According to r²SCAN, Mg₂B (R-3m, #166) has an E_form of -0.07 eV per atom.
At the PBEsol level, MgCeSn (I4/mmm, #139) (+3% biaxial strain in the (100) plane, other dimensions held) (remark: without LO-TO splitting) shows a maximum zone-center phonon frequency (no LO-TO splitting) of 223 cm^-1.
According to r²SCAN, SrCa₃Ge₄ (Cm, #8) (+2% uniaxial strain along [100]) has a lattice constant a of 9.427 angstrom, a b of 8.082 angstrom, a length of lattice vector c of 5.947 angstrom, a calculated density of 3.979 g/cm³, a mean nearest-neighbor separation of 2.866 angstrom and a shortest Ge–X distance (X in the first shell) of 2.578 angstrom.
According to WC+SOC, ScPt₂In (P4/mmm, #123) (remark: doubtful) has a mean Fermi velocity ⟨vF⟩ of 5.251 10⁵ m/s.
At the r²SCAN level, CdMg3O4 (R-3m) shows a lattice constant a of 3.052 angstrom, a length of lattice vector c of 30.44 angstrom, a calculated density of 5.059 g/cm³ and a mean nearest-neighbor separation of 2.143 angstrom.
At the optB86b-vdW level, cubic Laves phase SrPd2 (Fd-3m) shows a DOS within ~0.2 eV of EF of 0.466 states/eV per atom.
At the rMGGAC level, AlNbO4 (C2/c) (remark: doubtful) shows an average electron effective mass of 1.89 m₀.
At the MACE-MPA-0 (machine-learned potential) level, Ta2Se3 (P21/m) (+2.4% biaxial strain in the (100) plane) shows a wavenumber of the lowest-lying optical phonon at the Brillouin zone centre (negative if imaginary) of 58.83 cm^-1.
At the PBEsol level, Ba3Ti2S6 (I4/mmm) (-0.5% biaxial strain in the (001) plane) shows a strain component in the direction normal to (001) of 0.311 %.
According to r²SCAN, RbKS6 (C2/m) has a calculated Eg of 0.00 eV.
At the r²SCAN level, K₂FeGeTe₄ (I-42m, #121) (+1% uniaxial strain along [001], other dimensions held) shows a largest local spin magnetic moment μ_spin of 3.522 μB, a strain energy per atom of 0.622 meV/atom and a uniaxial stress (+ tensile, − compressive) of 0.595 GPa.
At the SOGGA level, BaRh2AsP (I4mm) shows a calculated Eg of 0.00 eV.